{"formula": "MgZnPdF6", "sg": "P-31c", "xc": "r2SCAN", "CBM effective mass [m₀]": 38.00}
{"formula": "Rb2V4O9", "sg": "P42/m", "xc": "r2SCAN+U", "CBM effective mass [m₀]": 48.00}
{"formula": "PdS2", "sg": "C2/m", "xc": "r2SCAN+rVV10", "CBM effective mass [m₀]": 0.47}
{"formula": "CrThS3", "sg": "Pnma", "xc": "r2SCAN", "CBM effective mass [m₀]": 2.10}
{"formula": "AgTiTeO6", "sg": "C2/c", "xc": "r2SCAN", "CBM effective mass [m₀]": 2.10}
{"formula": "CaMn(PO4)2", "sg": "P-3", "xc": "r2SCAN+U", "CBM effective mass [m₀]": 13.00}
{"formula": "BaTi2TeO8", "sg": "C2/m", "xc": "r2SCAN", "CBM effective mass [m₀]": 3.70}
{"formula": "RbSrZnBr5", "sg": "C2/c", "xc": "r2SCAN+rVV10", "CBM effective mass [m₀]": 0.41}
{"formula": "Na2SiO2(OH)2·4H2O", "sg": "P-1", "xc": "r2SCAN+rVV10", "CBM effective mass [m₀]": 0.52}
{"formula": "K2BaCdAs2", "sg": "Pmc21", "xc": "r2SCAN+rVV10", "CBM effective mass [m₀]": 0.15}
{"formula": "AgNb2O6", "sg": "P21/c", "xc": "r2SCAN", "CBM effective mass [m₀]": 4.60}
{"formula": "CsK2PbCl5", "sg": "Immm", "xc": "r2SCAN+rVV10", "CBM effective mass [m₀]": 0.36}